{"compound": "monoclinic gallium oxide", "system": "hydrogen-iron pair (Hᵢ–Fe_Ga), at the Ga site with 6 O neighbors (average distance 2.00 Å), spin moment 4 μB in the +2 charge state and 5 μB in the +1 charge state", "method": "DFT-r2SCAN", "remark": "the pair isn't bound at some charges; from an extrapolated curve; such values missed their lab check", "energy released on relaxing charge state +2 from the equilibrium geometry of charge state +1 to its own [eV]": 0.94, "mean number of phonons emitted (Huang–Rhys factor) on relaxing in charge state +2 from the charge +1 geometry": 20}
{"compound": "ordered Hf₀.₅Zr₀.₅O₂", "space_group": "Pc", "system": "sulfur at the oxygen position (SO), O site, 2 Hf + 1 Zr neighbours at a mean 2.11 Å, net moment 0 μB at charge +4 and 1 μB at charge +3, metastable form at charge +4", "method": "DD-r²SCAN", "remark": "it has rearranged away from the named sites; one charge is never the lowest (negative U); such values missed their lab check", "energy released on relaxing charge state +4 from the equilibrium geometry of charge state +3 to its own [eV]": 2.24, "mean number of phonons emitted (Huang–Rhys factor) on relaxing in charge state +4 from the charge +3 geometry": 44, "effective phonon energy ħΩ in charge state +4, along the +4/+3 configuration coordinate [meV]": 48, "energy released on relaxing charge state +3 from the equilibrium geometry of charge state +4 to its own [eV]": 1.86, "mean number of phonons emitted (Huang–Rhys factor) on relaxing in charge state +3 from the charge +4 geometry": 54, "effective phonon energy ħΩ in charge state +3, along the +4/+3 configuration coordinate [meV]": 31}
{"compound": "C (carbon)", "space_group": "Fd-3m", "system": "substitutional nitrogen impurity (NC), spin-polarized, total moment 1 μB at charge state 0 and 0 μB at charge state -1", "method": "DD-r²SCAN", "remark": "such values missed their lab check", "energy released on relaxing charge state 0 from the equilibrium geometry of charge state -1 to its own [eV]": 0.32, "mean number of phonons emitted (Huang–Rhys factor) on relaxing in charge state 0 from the charge -1 geometry": 3.5, "effective phonon energy ħΩ in charge state 0, along the 0/-1 configuration coordinate [meV]": 91, "energy released on relaxing charge state -1 from the equilibrium geometry of charge state 0 to its own [eV]": 0.33, "mean number of phonons emitted (Huang–Rhys factor) on relaxing in charge state -1 from the charge 0 geometry": 3.6, "effective phonon energy ħΩ in charge state -1, along the 0/-1 configuration coordinate [meV]": 90}
{"compound": "zincblende cadmium telluride", "space_group": "F-43m", "system": "niobium at the cadmium position (NbCd), spin-polarized, total moment 1 μB at charge state +2 and 2 μB at charge state +1", "method": "HISS", "remark": "such values missed their lab check", "energy released on relaxing charge state +2 from the equilibrium geometry of charge state +1 to its own [eV]": 0.30, "mean number of phonons emitted (Huang–Rhys factor) on relaxing in charge state +2 from the charge +1 geometry": 20, "effective phonon energy ħΩ in charge state +2, along the +2/+1 configuration coordinate [meV]": 14, "energy released on relaxing charge state +1 from the equilibrium geometry of charge state +2 to its own [eV]": 0.32, "mean number of phonons emitted (Huang–Rhys factor) on relaxing in charge state +1 from the charge +2 geometry": 21, "effective phonon energy ħΩ in charge state +1, along the +2/+1 configuration coordinate [meV]": 15}
{"compound": "4H-silicon carbide", "system": "fluorine-vacancy pair (Fᵢ–V_Si), quasi-cubic Si site, spin moment 1 μB in charge state -2 and 0 μB in charge state -3", "method": "HISS", "remark": "such values missed their lab check", "energy released on relaxing charge state -2 from the equilibrium geometry of charge state -3 to its own [eV]": 0.52, "mean number of phonons emitted (Huang–Rhys factor) on relaxing in charge state -2 from the charge -3 geometry": 9.6, "effective phonon energy ħΩ in charge state -2, along the -2/-3 configuration coordinate [meV]": 49, "energy released on relaxing charge state -3 from the equilibrium geometry of charge state -2 to its own [eV]": 0.53, "mean number of phonons emitted (Huang–Rhys factor) on relaxing in charge state -3 from the charge -2 geometry": 9.7, "effective phonon energy ħΩ in charge state -3, along the -2/-3 configuration coordinate [meV]": 49}
{"compound": "wurtzite gallium nitride", "space_group": "P6₃mc", "system": "zinc-lithium pair (ZnGa–LiGa), spin-polarized, total moment 1 μB at charge state -2 and 0 μB at charge state -3", "method": "DFT-r2SCAN", "remark": "the pair isn't bound at some charges; such values missed their lab check", "energy released on relaxing charge state -2 from the equilibrium geometry of charge state -3 to its own [eV]": 0.43, "mean number of phonons emitted (Huang–Rhys factor) on relaxing in charge state -2 from the charge -3 geometry": 10, "effective phonon energy ħΩ in charge state -2, along the -2/-3 configuration coordinate [meV]": 34, "energy released on relaxing charge state -3 from the equilibrium geometry of charge state -2 to its own [eV]": 0.57, "mean number of phonons emitted (Huang–Rhys factor) on relaxing in charge state -3 from the charge -2 geometry": 12, "effective phonon energy ħΩ in charge state -3, along the -2/-3 configuration coordinate [meV]": 42}
{"compound": "2H-tungsten diselenide", "system": "selenium-site vacancy (VSe), spin-polarized, total moment 0 μB at charge state 0 and 1 μB at charge state -1", "method": "HISS", "remark": "such values missed their lab check", "energy released on relaxing charge state 0 from the equilibrium geometry of charge state -1 to its own [eV]": 0.12, "mean number of phonons emitted (Huang–Rhys factor) on relaxing in charge state 0 from the charge -1 geometry": 8.4, "effective phonon energy ħΩ in charge state 0, along the 0/-1 configuration coordinate [meV]": 14, "energy released on relaxing charge state -1 from the equilibrium geometry of charge state 0 to its own [eV]": 0.13, "mean number of phonons emitted (Huang–Rhys factor) on relaxing in charge state -1 from the charge 0 geometry": 9.0, "effective phonon energy ħΩ in charge state -1, along the 0/-1 configuration coordinate [meV]": 14}
{"compound": "zinc-blende GaAs", "space_group": "F-43m", "system": "interstitial Ta, net spin 2 μB at charge +1 and 1 μB at charge 0", "method": "HISS", "remark": "such values missed their lab check", "energy released on relaxing charge state +1 from the equilibrium geometry of charge state 0 to its own [eV]": 0.22, "mean number of phonons emitted (Huang–Rhys factor) on relaxing in charge state +1 from the charge 0 geometry": 19, "effective phonon energy ħΩ in charge state +1, along the +1/0 configuration coordinate [meV]": 11, "energy released on relaxing charge state 0 from the equilibrium geometry of charge state +1 to its own [eV]": 0.21, "mean number of phonons emitted (Huang–Rhys factor) on relaxing in charge state 0 from the charge +1 geometry": 16, "effective phonon energy ħΩ in charge state 0, along the +1/0 configuration coordinate [meV]": 12}
{"compound": "ZB indium phosphide", "system": "tungsten at the indium position (WIn), spin-polarized, total moment 2 μB at charge state +1 and 1 μB at charge state 0", "method": "DFT-r2SCAN", "remark": "such values missed their lab check", "energy released on relaxing charge state +1 from the equilibrium geometry of charge state 0 to its own [eV]": 0.08, "mean number of phonons emitted (Huang–Rhys factor) on relaxing in charge state +1 from the charge 0 geometry": 4.1, "effective phonon energy ħΩ in charge state +1, along the +1/0 configuration coordinate [meV]": 17, "energy released on relaxing charge state 0 from the equilibrium geometry of charge state +1 to its own [eV]": 0.09, "mean number of phonons emitted (Huang–Rhys factor) on relaxing in charge state 0 from the charge +1 geometry": 4.1, "effective phonon energy ħΩ in charge state 0, along the +1/0 configuration coordinate [meV]": 17}
{"compound": "beta-silicon nitride", "system": "technetium at the silicon position (TcSi), total magnetization (μB): 2 for q = -3, 3 for q = -4, metastable minimum for q = -3", "method": "DD-r²SCAN", "remark": "one charge is never the lowest (negative U); an unsure charge correction; such values missed their lab check", "energy released on relaxing charge state -3 from the equilibrium geometry of charge state -4 to its own [eV]": 1.37, "energy released on relaxing charge state -4 from the equilibrium geometry of charge state -3 to its own [eV]": 1.29}
{"compound": "InGaZnO₄ (IGZO)", "space_group": "P2/m", "system": "nitrogen-lithium pair (NO–LiZn), cations ordered, O site, first shell of 2 Ga + 2 Zn with mean distance 2.03 Å, m_tot = 1 μB at q = +3 and 2 μB at q = +2, metastable (not lowest-energy) state at q = +3", "method": "HISS", "remark": "it has rearranged away from the named sites; one charge is never the lowest (negative U); from an extrapolated curve; such values missed their lab check", "energy released on relaxing charge state +3 from the equilibrium geometry of charge state +2 to its own [eV]": 1.50, "mean number of phonons emitted (Huang–Rhys factor) on relaxing in charge state +3 from the charge +2 geometry": 41}
{"compound": "BN", "space_group": "F-43m", "system": "N on B's site, net spin 1 μB at charge -1 and 0 μB at charge -2, in a metastable form at charge -2", "method": "DFT-HSE06", "remark": "such values missed their lab check", "energy released on relaxing charge state -1 from the equilibrium geometry of charge state -2 to its own [eV]": 0.73, "mean number of phonons emitted (Huang–Rhys factor) on relaxing in charge state -1 from the charge -2 geometry": 7.7, "effective phonon energy ħΩ in charge state -1, along the -1/-2 configuration coordinate [meV]": 87, "energy released on relaxing charge state -2 from the equilibrium geometry of charge state -1 to its own [eV]": 0.87, "mean number of phonons emitted (Huang–Rhys factor) on relaxing in charge state -2 from the charge -1 geometry": 8.7, "effective phonon energy ħΩ in charge state -2, along the -1/-2 configuration coordinate [meV]": 92}
{"compound": "cubic yttrium oxide", "system": "silicon at the yttrium position (SiY), yttrium site having 6 oxygen neighbours, mean distance 2.28 Å, excess of spin-up over spin-down worth 0 μB at charge -1 and 1 μB at charge -2, charge -1 relaxed to a metastable form", "method": "DD-r²SCAN", "remark": "it has rearranged away from the named sites; such values missed their lab check", "energy released on relaxing charge state -1 from the equilibrium geometry of charge state -2 to its own [eV]": 1.10, "mean number of phonons emitted (Huang–Rhys factor) on relaxing in charge state -1 from the charge -2 geometry": 28, "effective phonon energy ħΩ in charge state -1, along the -1/-2 configuration coordinate [meV]": 34, "energy released on relaxing charge state -2 from the equilibrium geometry of charge state -1 to its own [eV]": 1.10, "mean number of phonons emitted (Huang–Rhys factor) on relaxing in charge state -2 from the charge -1 geometry": 28, "effective phonon energy ħΩ in charge state -2, along the -1/-2 configuration coordinate [meV]": 34}
{"compound": "α-Al2O3", "space_group": "R-3c", "system": "Hf on Al's site next to interstitial H, net spin 0 μB at charge +2 and 1 μB at charge +1, in a metastable form at charge +2", "method": "DFT-HSE06", "remark": "one charge is never the lowest (negative U); the pair isn't bound at some charges; such values missed their lab check", "energy released on relaxing charge state +2 from the equilibrium geometry of charge state +1 to its own [eV]": 4.63, "energy released on relaxing charge state +1 from the equilibrium geometry of charge state +2 to its own [eV]": 2.20}
{"compound": "m-zirconia", "system": "gallium at the zirconium position (GaZr), total magnetization (μB): 2 for q = +1, 1 for q = 0, metastable minimum for q = +1", "method": "DFT-r2SCAN", "remark": "the same atoms are lower as another defect; one charge would lose its carrier to a band; from an extrapolated curve; such values missed their lab check", "energy released on relaxing charge state +1 from the equilibrium geometry of charge state 0 to its own [eV]": 0.59, "mean number of phonons emitted (Huang–Rhys factor) on relaxing in charge state +1 from the charge 0 geometry": 14}
{"compound": "α-quartz silica", "system": "vacancy-magnesium pair (VO–MgSi), total magnetization (μB): 0 for q = +2, 1 for q = +1, metastable minimum for q = +1", "method": "HISS", "remark": "it has rearranged away from the named sites; a lower electronic state was found; an unsure charge correction; such values missed their lab check", "energy released on relaxing charge state +2 from the equilibrium geometry of charge state +1 to its own [eV]": 4.46, "energy released on relaxing charge state +1 from the equilibrium geometry of charge state +2 to its own [eV]": 5.20}